First-principles data

We ran r2SCAN on Ti2V2Rh (space group I4/mmm) and found that its EFG tensor eigenvalue V_zz for Ti is -1.21 ×10²¹ V/m², its EFG asymmetry (Ti) is 0.55, its absolute value of the nuclear quadrupole coupling constant of titanium is 7.25 MHz, its highest pure quadrupole resonance frequency of titanium is 1.51 MHz, its EFG tensor eigenvalue V_zz for V is 3.16 ×10²¹ V/m² and its EFG asymmetry (V) is 0.22.
When trichloroborane (space group P63/m, no. 176) is calculated with r²SCAN+rVV10, the EFG tensor eigenvalue V_zz for B is 2.40 ×10²¹ V/m², the EFG asymmetry (B) is 0.00, the absolute value of the nuclear quadrupole coupling constant of boron is 2.35 MHz, the highest pure quadrupole resonance frequency of boron is 1.18 MHz, the EFG tensor eigenvalue V_zz for Cl is 20.7 ×10²¹ V/m² and the EFG asymmetry (Cl) is 0.57.
We ran r2SCAN on TiLaAsO (space group P4/nmm, no. 129) and found that its EFG tensor eigenvalue V_zz for La is 4.74 ×10²¹ V/m², its EFG asymmetry (La) is 0.00, its absolute value of the nuclear quadrupole coupling constant of lanthanum is 23.6 MHz, its highest pure quadrupole resonance frequency of lanthanum is 5.06 MHz, its EFG tensor eigenvalue V_zz for Ti is 5.33 ×10²¹ V/m² and its EFG asymmetry (Ti) is 0.00.
When MgNbO3F (space group C2/m) is calculated with r2SCAN, the EFG tensor eigenvalue V_zz for Mg is -0.85 ×10²¹ V/m², the EFG asymmetry (Mg) is 0.07, the absolute value of the nuclear quadrupole coupling constant of magnesium is 4.10 MHz, the highest pure quadrupole resonance frequency of magnesium is 1.23 MHz, the EFG tensor eigenvalue V_zz for Nb is 4.96 ×10²¹ V/m² and the EFG asymmetry (Nb) is 0.67.
When SnTiGeO6 (space group P-31c, no. 163) is calculated with r2SCAN, the EFG tensor eigenvalue V_zz for Ge is 0.63 ×10²¹ V/m², the EFG asymmetry (Ge) is 0.00, the absolute value of the nuclear quadrupole coupling constant of germanium is 2.99 MHz, the highest pure quadrupole resonance frequency of germanium is 0.499 MHz, the EFG tensor eigenvalue V_zz for O is 8.56 ×10²¹ V/m² and the EFG asymmetry (O) is 0.89.
When V4SrBaN8 (space group P-31m, no. 162) is calculated with r2SCAN, the EFG tensor eigenvalue V_zz for Ba is -1.97 ×10²¹ V/m², the EFG asymmetry (Ba) is 0.00, the absolute value of the nuclear quadrupole coupling constant of barium is 11.2 MHz, the highest pure quadrupole resonance frequency of barium is 5.61 MHz, the EFG tensor eigenvalue V_zz for Sr is -4.38 ×10²¹ V/m² and the EFG asymmetry (Sr) is 0.00.
When V4MnMgO12 (space group C2, no. 5) is calculated with r²SCAN+U, the EFG tensor eigenvalue V_zz for Mg is -1.19 ×10²¹ V/m², the EFG asymmetry (Mg) is 0.40, the absolute value of the nuclear quadrupole coupling constant of magnesium is 5.72 MHz, the highest pure quadrupole resonance frequency of magnesium is 1.67 MHz, the EFG tensor eigenvalue V_zz for Mn is 2.70 ×10²¹ V/m² and the EFG asymmetry (Mn) is 0.61.
When ZrGaF5 (space group P21/c, no. 14) is calculated with r2SCAN, the EFG tensor eigenvalue V_zz for Ga is 5.26 ×10²¹ V/m², the EFG asymmetry (Ga) is 0.58, the absolute value of the nuclear quadrupole coupling constant of gallium is 21.7 MHz, the highest pure quadrupole resonance frequency of gallium is 11.5 MHz, the EFG tensor eigenvalue V_zz for Zr is -4.38 ×10²¹ V/m² and the EFG asymmetry (Zr) is 0.69.
We ran r²SCAN+U+rVV10 on haydeeite (Cu3MgO6H6Cl2) and found that its EFG tensor eigenvalue V_zz for H is 3.89 ×10²¹ V/m², its EFG asymmetry (H) is 0.01, its absolute value of the nuclear quadrupole coupling constant of hydrogen is 0.269 MHz, its highest pure quadrupole resonance frequency of hydrogen is 0.202 MHz, its EFG tensor eigenvalue V_zz for Cl is 3.92 ×10²¹ V/m² and its EFG asymmetry (Cl) is 0.00.
We ran r2SCAN on Mo2CaSrO8 (space group I-4m2, no. 119) and found that its EFG tensor eigenvalue V_zz for Sr is 5.59 ×10²¹ V/m², its EFG asymmetry (Sr) is 0.00, its absolute value of the nuclear quadrupole coupling constant of strontium is 41.2 MHz, its highest pure quadrupole resonance frequency of strontium is 6.87 MHz, its EFG tensor eigenvalue V_zz for Ca is 1.69 ×10²¹ V/m² and its EFG asymmetry (Ca) is 0.00.
When Fe2AsP3 (space group Pm, no. 6) is calculated with r2SCAN, the EFG tensor eigenvalue V_zz for As is -18.3 ×10²¹ V/m², the EFG asymmetry (As) is 0.88, the absolute value of the nuclear quadrupole coupling constant of arsenic is 138 MHz and the highest pure quadrupole resonance frequency of arsenic is 77.3 MHz.
When Cr2CsCl6 (space group P-31m, no. 162) is calculated with r²SCAN+U+rVV10, the EFG tensor eigenvalue V_zz for Cs is -8.94 ×10²¹ V/m², the EFG asymmetry (Cs) is 0.19, the absolute value of the nuclear quadrupole coupling constant of cesium is 0.742 MHz, the highest pure quadrupole resonance frequency of cesium is 0.158 MHz, the EFG tensor eigenvalue V_zz for Cr is 5.39 ×10²¹ V/m² and the EFG asymmetry (Cr) is 0.04.
We ran r2SCAN on Sc4AsS4 (space group I4/m, no. 87) and found that its EFG tensor eigenvalue V_zz for Sc is 1.05 ×10²¹ V/m², its EFG asymmetry (Sc) is 0.56, its absolute value of the nuclear quadrupole coupling constant of scandium is 5.60 MHz, its highest pure quadrupole resonance frequency of scandium is 1.16 MHz, its EFG tensor eigenvalue V_zz for As is 8.71 ×10²¹ V/m² and its EFG asymmetry (As) is 0.00.
When VUB4 (space group Pbam, no. 55) is calculated with r2SCAN, the EFG tensor eigenvalue V_zz for V is -2.64 ×10²¹ V/m², the EFG asymmetry (V) is 0.83, the absolute value of the nuclear quadrupole coupling constant of vanadium is 3.32 MHz and the highest pure quadrupole resonance frequency of vanadium is 0.658 MHz.
We ran r²SCAN+U+rVV10 on MgV6O5F19 (space group P1) and found that its EFG tensor eigenvalue V_zz for Mg is -1.15 ×10²¹ V/m², its EFG asymmetry (Mg) is 0.66, its absolute value of the nuclear quadrupole coupling constant of magnesium is 5.56 MHz and its highest pure quadrupole resonance frequency of magnesium is 1.56 MHz.
When Ni8In2Bi (space group P4/mmm) is calculated with r2SCAN, the EFG tensor eigenvalue V_zz for In is -1.67 ×10²¹ V/m², the EFG asymmetry (In) is 0.00, the absolute value of the nuclear quadrupole coupling constant of indium is 31.3 MHz, the highest pure quadrupole resonance frequency of indium is 5.21 MHz, the EFG tensor eigenvalue V_zz for Bi is -22.3 ×10²¹ V/m² and the EFG asymmetry (Bi) is 0.00.
When YFeSi2 (space group P21/m) is calculated with r2SCAN, the EFG tensor eigenvalue V_zz for Y is 2.37 ×10²¹ V/m², the EFG asymmetry (Y) is 0.42, the EFG tensor eigenvalue V_zz for Fe is 3.31 ×10²¹ V/m² and the EFG asymmetry (Fe) is 0.80.
We ran r²SCAN+rVV10 on GaPbRbSe3 (space group Cmcm, no. 63) and found that its EFG tensor eigenvalue V_zz for Rb is 0.77 ×10²¹ V/m², its EFG asymmetry (Rb) is 0.82, its absolute value of the nuclear quadrupole coupling constant of rubidium is 2.48 MHz, its highest pure quadrupole resonance frequency of rubidium is 1.37 MHz, its EFG tensor eigenvalue V_zz for Pb is 12.8 ×10²¹ V/m² and its EFG asymmetry (Pb) is 0.08.
When Rh3FeSb8 (space group P2/m, no. 10) is calculated with r2SCAN, the EFG tensor eigenvalue V_zz for Fe is 4.37 ×10²¹ V/m² and the EFG asymmetry (Fe) is 0.46.
When europium(II) thiocyanate (space group C2/c, no. 15) is calculated with r2SCAN, the EFG tensor eigenvalue V_zz for N is -3.60 ×10²¹ V/m², the EFG asymmetry (N) is 0.41, the absolute value of the nuclear quadrupole coupling constant of nitrogen is 1.78 MHz, the highest pure quadrupole resonance frequency of nitrogen is 1.52 MHz, the EFG tensor eigenvalue V_zz for S is 21.0 ×10²¹ V/m² and the EFG asymmetry (S) is 0.09.
We ran r²SCAN+rVV10 on C10H5IO3 (space group P-1, no. 2) and found that its EFG tensor eigenvalue V_zz for I is 113 ×10²¹ V/m², its EFG asymmetry (I) is 0.09, its absolute value of the nuclear quadrupole coupling constant of iodine is 1878 MHz and its highest pure quadrupole resonance frequency of iodine is 562 MHz.
When Tl3Se2S (space group Immm) is calculated with r²SCAN+rVV10, the EFG tensor eigenvalue V_zz for Se is -12.8 ×10²¹ V/m², the EFG asymmetry (Se) is 0.03, the EFG tensor eigenvalue V_zz for S is -6.35 ×10²¹ V/m², the EFG asymmetry (S) is 0.08, the absolute value of the nuclear quadrupole coupling constant of sulfur is 10.7 MHz and the highest pure quadrupole resonance frequency of sulfur is 5.34 MHz.
We ran r2SCAN on Sr2AgP2O8 (space group C2/m, no. 12) and found that its EFG tensor eigenvalue V_zz for P is -2.07 ×10²¹ V/m² and its EFG asymmetry (P) is 0.97.
When zirconium trisulfide (space group Cmcm, no. 63) is calculated with r²SCAN+rVV10, the EFG tensor eigenvalue V_zz for Zr is 1.11 ×10²¹ V/m², the EFG asymmetry (Zr) is 0.11, the absolute value of the nuclear quadrupole coupling constant of zirconium is 4.70 MHz and the highest pure quadrupole resonance frequency of zirconium is 1.41 MHz.
When Cu17MgCa (space group R3m, no. 160) is calculated with r2SCAN, the EFG tensor eigenvalue V_zz for Ca is 1.30 ×10²¹ V/m², the EFG asymmetry (Ca) is 0.00, the absolute value of the nuclear quadrupole coupling constant of calcium is 1.28 MHz, the highest pure quadrupole resonance frequency of calcium is 0.275 MHz, the EFG tensor eigenvalue V_zz for Mg is 0.44 ×10²¹ V/m² and the EFG asymmetry (Mg) is 0.00.
We ran r2SCAN on SrMg9Zn3 (space group C2/m) and found that its EFG tensor eigenvalue V_zz for Sr is -1.49 ×10²¹ V/m², its EFG asymmetry (Sr) is 0.22, its absolute value of the nuclear quadrupole coupling constant of strontium is 11.0 MHz and its highest pure quadrupole resonance frequency of strontium is 1.82 MHz.
We ran r²SCAN+rVV10 on Ba2SnBr (space group C2/m) and found that its EFG tensor eigenvalue V_zz for Sn is 20.5 ×10²¹ V/m², its EFG asymmetry (Sn) is 0.51, its EFG tensor eigenvalue V_zz for Br is -1.88 ×10²¹ V/m², its EFG asymmetry (Br) is 0.54, its absolute value of the nuclear quadrupole coupling constant of bromine is 14.0 MHz and its highest pure quadrupole resonance frequency of bromine is 7.33 MHz.
When InPd6Ta (space group P4/mmm, no. 123) is calculated with r2SCAN, the EFG tensor eigenvalue V_zz for In is 1.65 ×10²¹ V/m², the EFG asymmetry (In) is 0.00, the absolute value of the nuclear quadrupole coupling constant of indium is 30.8 MHz and the highest pure quadrupole resonance frequency of indium is 5.13 MHz.
When AlAu5Cu (space group Cmcm, no. 63) is calculated with r2SCAN, the EFG tensor eigenvalue V_zz for Cu is -3.26 ×10²¹ V/m², the EFG asymmetry (Cu) is 0.47, the absolute value of the nuclear quadrupole coupling constant of copper is 17.3 MHz, the highest pure quadrupole resonance frequency of copper is 8.99 MHz, the EFG tensor eigenvalue V_zz for Al is 2.97 ×10²¹ V/m² and the EFG asymmetry (Al) is 0.44.
We ran r²SCAN+U on FeMnMg14O16 (space group P4/mmm, no. 123) and found that its EFG tensor eigenvalue V_zz for Mn is -2.05 ×10²¹ V/m², its EFG asymmetry (Mn) is 0.00, its absolute value of the nuclear quadrupole coupling constant of manganese is 16.4 MHz, its highest pure quadrupole resonance frequency of manganese is 4.91 MHz, its EFG tensor eigenvalue V_zz for Fe is 19.2 ×10²¹ V/m² and its EFG asymmetry (Fe) is 0.00.
When Y3MgC (space group Pm-3m) is calculated with r2SCAN, the EFG tensor eigenvalue V_zz for Y is -21.5 ×10²¹ V/m², the EFG asymmetry (Y) is 0.00, the EFG tensor eigenvalue V_zz for Mg is 0.00 ×10²¹ V/m² and the EFG tensor eigenvalue V_zz for C is 0.00 ×10²¹ V/m².
When InSc2Tl3Se6 (space group C2/m, no. 12) is calculated with r²SCAN+rVV10, the EFG tensor eigenvalue V_zz for Sc is 0.079 ×10²¹ V/m², the EFG asymmetry (Sc) is 0.22, the absolute value of the nuclear quadrupole coupling constant of scandium is 0.419 MHz, the highest pure quadrupole resonance frequency of scandium is 0.089 MHz, the EFG tensor eigenvalue V_zz for In is -0.32 ×10²¹ V/m² and the EFG asymmetry (In) is 0.19.